a-InGaZnO4 obtained at a quenching rate of 3 K ps⁻¹, O atom (bonded to 1 In and 3 Zn; 2.88 Å from the defect) at an O vacancy holding one H (charge +1; as H on metal; the missing O was bonded to 3 Ga; nearest metals Ga at 1.6 Å, Ga at 2.1 Å, Ga at 2.7 Å, Ga at 2.8 Å and In at 3.3 Å); LAK on r²SCAN geometries (remark: such values missed their lab check; a learned potential made the glass; includes a lasting rearrangement of the glass); C_Q(¹⁷O) 1.51 MHz
CH3O adsorbed on Ir(111) precovered with 13.6 F per nm², 1.03 nm² cell; rev-vdW-DF2 (remark: this method missed its lab check on clean surfaces); E_form (ref. CH4(g), H2O(g), H2(g)) 0.79 eV; ΔΔE_ads vs. clean surface (positive = weaker binding) -0.34 eV
asymmetric 24.7° tilt grain boundary about [110], (-6 6 5)/(-7 7 1) in bcc Mo; PBEsol + Landauer transport (remark: the same calculation in r2SCAN missed its lab check); area-normalized resistance 0.839 fΩ m²; ⟨R⟩ for electrons impinging from the (-6 6 5) grain 51.5 %; ⟨R⟩ for electrons impinging from the (-7 7 1) grain 50.2 %; ballistic Landauer conductance per unit area 0.6059 ×10¹⁵ S/m²
P21/c monoclinic phase of ZrO2 with Si dopants on 6.25% of cation sites and Ce co-dopants on 6.25%, stress-free, one quasi-random Zr28Si2Ce2O64 cell; HSE (remark: not checked against measurements; the monoclinic phase is strongly distorted); calculated bandgap (counting any defect levels) 4.12 eV
Fe single atom + 21.8° 5/7 tilt GB (B-B bonds) in free-standing h-BN monolayer; HSE06+rVV10 on r²SCAN+rVV10 geometries (remark: not checked against measurements; assumes that the spin changes freely); crossing barrier from the upper face to the lower face, with the landed adatom as initial state 2.36 eV; activation energy for passing through the sheet from below, starting from the landing site 2.21 eV
[Ba(H2O)9]²⁺ + NO3⁻ = [Ba(NO3)(H2O)8]⁺ + H2O (aqueous), ligand, in any protonation state: nitrate; ωB97M-V/SMD//B3LYP-D4 with 12 explicit outer waters (remark: this method missed its lab check; the method's mean absolute error on like measurements is 1.8 log units); decadic logarithm of the complexation constant at 25 °C 2.2; ΔrG° at 25 °C -12.6 kJ/mol
gallium monophosphide, P vacancy, charge -2, spin 1/2, about C2 symmetry, nucleus: P with 4 Ga at 2.34 to 2.41 Å, 2.41 Å from the atom with the most spin, mean of 2 alike; HSE (remark: this charge is never the stable one; the isotropic part lacks core polarization); ³¹P HFC Axx (principal value of smallest magnitude) 74.7 MHz; ³¹P hyperfine parameter Ayy (principal value of intermediate magnitude) 76.3 MHz; largest-magnitude principal value of the ³¹P hyperfine tensor 106 MHz
N on O's site in amorphous In-Ga-Zn oxide (In:Ga:Zn = 1:4:1), at an O site originally bonded to Ga at 1.82 Å, Ga at 1.83 Å, Zn at 2.02 Å; DD-PBE0 (remark: a learned potential made the glass; not checked against measurements, and a related check on crystals missed; one site in one model); V_O filling energy per ½N2 (charge 0 vacant, -1 occupied, εF at the CBM, negative if energy is released) -0.54 eV; V_O filling energy per ½N2 (charge +2 vacant, -1 occupied, εF at the CBM, negative if energy is released) -3.00 eV
4H-SiC (space group P63mc), Sb on Si's site, 4H polytype, hexagonal (h) Si site, charge +1; r²SCAN; radial distance R of the 4 nearest C atoms from Sb 2.06 Å; harmonic antimony–carbon stretch constant for the 4 closest carbon atoms 13.5 eV/Å²
reaction SbCl2(NCO)(g) + e⁻ → SbCl2(g) + NCO⁻(g); PBE0-D3(BJ)//ωB97X-D3(BJ) (remark: not checked against measurements); thermochemical threshold Eth(0 K) -0.09 eV
copper dialuminide (111) (space group I4/mcm), outer planes as cut: Al/Al2/Al/Cu2 at depths of 0.0/0.6/1.2/1.4 Å, axes: 6.0 × 6.0 × 4.9 Å; rev-vdW-DF2 (remark: not checked against measurements); vacuum work function 4.32 eV
oxygen vacancy defect in an amorphous Al2O3 capacitor with top and bottom TaN(001) electrodes and 4.8 more oxygen atoms per nm², 2.0 Å from the electrode's outer plane at interface 2, at a site bonded to 1 Al + 1 Ta, 8.0×10¹³ per cm²; LAK (remark: one site in one model; only metastable here; includes a wider rearrangement of the stack; not checked against measurements); E_f at the electrode's EF (O2 molecule reference) 6.09 eV; energy change on transferring O from this site to an interstitial site within the gate metal (negative if favorable) 4.63 eV; relocation energy of oxygen from this site to the nearest interface (negative if favorable) 2.95 eV
BF3 adsorbed on freestanding graphene, coverage 0.77 per nm², intact; r²SCAN+rVV10; min. nonbonded d(B···C), B in adsorbate, C in surface 2.98 Å; maximum adsorption-induced B–F bond length change 0.002 Å
amorphous In-Ga-Zn-O (In:Ga:Zn = 2:1:2), O atom (bonded to 1 In, 1 Ga and 2 Zn; 2.81 Å from the defect) at an O vacancy (charge +2; the missing O was bonded to 1 Ga and 3 Zn; nearest metals Ga at 2.1 Å, Zn at 2.2 Å, Zn at 2.3 Å, Zn at 2.7 Å and Zn at 3.2 Å); LAK on r²SCAN geometries (remark: such values missed their lab check; a learned potential made the glass; includes a lasting rearrangement of the glass); C_Q(¹⁷O) -2.47 MHz
gas-phase reaction Ta(NMe2)5 → Ta(NMe2)4 + NMe2; r²SCAN-D4//PBE0-D3(BJ) (remark: not checked against measurements); reaction enthalpy for bond cleavage at 298 K 273.4 kJ/mol
gas-phase abstraction Cu(iPr-amd) + CH3 → Cu(CH3CH(CH3)NC(CH2)NCH(CH3)CH3) + CH4, iPr-amd: N,N'-diisopropylacetamidinate; ωB97X-D3(BJ); Hirshfeld charge of Cu in the first product 0.37 e; length of the newly formed C–H bond in the second product 1.10 Å; Mayer's bond order for the new carbon-hydrogen bond in the second-listed product 1.00; Hirshfeld charge of the carbon atom in the second product -0.17 e
gas-phase dissociative electron attachment e⁻ + BEtCl → BEt + Cl⁻; CCSD(T)//ωB97X-D3(BJ) (remark: not checked against measurements); thermochemical threshold Eth(0 K) 0.47 eV
aqueous ligand exchange [Co(H2O)6]²⁺ + F⁻ → [CoF(H2O)5]⁺ + H2O; ωB97M-V/SMD//B3LYP-D4 with no outer waters (remark: this method missed its lab check; the method's mean absolute error on like measurements is 8.1 log units); decadic logarithm of the complexation constant at 25 °C 13.6; ΔrG° at 25 °C -77.8 kJ/mol
amorphous Si3N4 with 4.3 NH2 and 4.3 NH per 100 Å² of surface, full inhibitor layer of benzotriazole (bound by benzotriazole + NH2* → C6H4N3* + NH3), 1.16 nm² cell, 3.4 molecules per nm²; HSE06-D3(BJ)//r²SCAN+rVV10 (remark: r2SCAN+rVV10 missed its lab check on layers' densities and losses; one patch of a glass that a learned potential made; the slab has a lower form); layer-averaged reaction energy per molecule -0.34 eV; ΔE for re-adding the most weakly bound molecule to the layer -0.10 eV
gas-phase dissociation MoCpCl(CO)⁻ → MoCl(CO) + Cp⁻; ωB97M-V//ωB97X-D3(BJ) (remark: not checked against measurements); D(0 K) 3.45 eV
a free-standing (001) film of 6 cation layers cut from antipolar orthorhombic (Pbca) ZrO2, indexed on a 10.1 × 5.3 × 5.1 Å cell, at -1.5% biaxial strain, bare; r²SCAN+rVV10 (remark: not checked against measurements); avg. cation Bader charge, cation layer no. 1 from surface, avg. of both faces 2.59 e; avg. cation Bader charge, cation layer no. 2 from surface, avg. of both faces 2.67 e; avg. cation Bader charge, cation layer no. 3 from surface, avg. of both faces 2.68 e
amorphous In-Zn oxide (In:Zn = 1:3), Zn atom (neighbours O at 1.97, 1.97, 2.00 and 2.04 Å; nearest metal Zn at 2.87 Å; 3.69 Å from the defect) at an O vacancy (charge +2; the missing O was bonded to 3 In and 1 Zn; nearest metals In at 2.0 Å, In at 2.2 Å, In at 2.6 Å, Zn at 2.8 Å and Zn at 2.9 Å); HSE06 on r²SCAN geometries (remark: such values missed their lab check; a learned potential made the glass; includes a lasting rearrangement of the glass); ⁶⁷Zn C_Q 22.6 MHz; EFG asymmetry parameter η 0.86
single gas-phase pair of neutral Y and Pd atoms, lowest electronic state found, the interaction energy over the bare nuclei's repulsion; scalar-relativistic r²SCAN (remark: not checked against measurements); screening function of the repulsive pair potential at 0.7 Å 0.0240; screening function of the repulsive pair potential at 0.8 Å 0.0164; screening function of the repulsive pair potential at 0.9 Å 0.0110; screening function of the repulsive pair potential at 1 Å 0.00734; screening function of the repulsive pair potential at 1.1 Å 0.00493; screening function of the repulsive pair potential at 1.2 Å 0.00331
reaction TeOF2(g) + e⁻ → TeOF⁻(g) + F(g); PBE0-D3(BJ)//ωB97X-D3(BJ) (remark: not checked against measurements); thermochemical threshold Eth(0 K) 2.07 eV
Pca2₁ HfO2, (001) film at +3% biaxial strain, uniform polarization reversal with oxygen crossing the cation planes, through Pbcm; RPA@r²SCAN on r²SCAN+rVV10 geometries (remark: not checked against measurements); barrier height for polarization switching 172.9 meV per formula unit
the gas-phase reaction GeMe3(vinyl) → GeHMe3 + C2H2; CCSD(T)//PBE0-D3(BJ) (remark: not checked against measurements); ΔH‡ (298 K), one step 363.4 kJ/mol
an adlayer of N(CH3)3 on Al-terminated NiAl(100), 1.0 nm² cell; rev-vdW-DF2; work function at an adsorbate density of 1.0 nm⁻² 3.15 eV; mean Bader charge per adsorbate at 1.0 per nm² -0.17 e; work function at an adsorbate density of 2.0 nm⁻² 2.48 eV; mean Bader charge per adsorbate at 2.0 per nm² -0.20 e; work function at an adsorbate density of 3.0 nm⁻² 2.02 eV; mean Bader charge per adsorbate at 3.0 per nm² -0.22 e
wurtzite-type AlN with boron substituted on 12.5% and lanthanum on 12.5% of the cation sites, stress-free, one quasi-random Al36B6La6N48 cell, single domain; LDA (remark: not checked against measurements); stiffness coefficient C11 188 GPa; stiffness coefficient C12 80 GPa; stiffness coefficient C13 110 GPa; stiffness coefficient C33 280 GPa; stiffness coefficient C44 74 GPa
amorphous In-Ga mixed oxide with a molar In-to-Ga ratio of 1:5, Ga atom (neighbours O at 1.77, 1.83 and 1.93 Å; H at 1.75 Å; nearest metal Ga at 3.14 Å; 1.75 Å from the defect) with the most spin in its sphere at an O vacancy holding two H (charge +1; as H2; the missing O was bonded to 1 In and 2 Ga; nearest metals Ga at 1.9 Å, Ga at 2.2 Å, In at 2.4 Å, Ga at 3.3 Å and Ga at 3.6 Å); r²SCAN (remark: a learned potential made the glass; this form is never the stable one in HSE06); spin-up minus spin-down s-electron count in the atomic PAW sphere 0.070 electrons; p-electron spin moment of the atom within its PAW sphere 0.101 electrons; on-site d spin population (PAW sphere) 0.015 electrons
AlH2F_ads → AlHF_ads + H_ads on aluminum-terminated RuAl(100); harmonic transition-state theory on RPBE//rev-vdW-DF2; log10 k_fwd (s⁻¹) at 200 °C 3.2; log10 k_fwd (s⁻¹) at 300 °C 5.0; log10 k_fwd (s⁻¹) at 400 °C 6.3; log10 of the reverse rate constant in s⁻¹ at 300 °C, per site at unit coverages 8.5; log10 of the reactive sticking probability at 300 °C 0.0
gas-phase ion-pair formation e⁻ + Mo(PhEt)(CO) → Mo(PhEt)⁻ + CO⁺ + e⁻, PhEt: ethylbenzene; ωB97M-V//ωB97X-D3(BJ) (remark: not checked against measurements); thermochemical threshold Eth(0 K) 15.68 eV
wurtzite-type AlN with magnesium substituted on 25% and tantalum on 12.5% of the cation sites, stress-free, one quasi-random Al30Mg12Ta6N48 cell; HSE (remark: this method missed its lab check); calculated bandgap (counting any defect levels) 2.84 eV